Computed values

formula  theory  W-C distance to the leaving ligand in the reactant [Å]  total Wiberg-Mayer bond order to the leaving ligand  relaxed force constant of the bond that breaks [N/m]  Bader charge on the leaving ligand in the reactant [e]  electronic dissociation energy to unrelaxed fragments [kJ/mol]
gas-phase reaction W(CO)5(OH2) → W(CO)4(OH2) + CO  PBE0-D3(BJ)  2.042  0.84  231  -0.29  216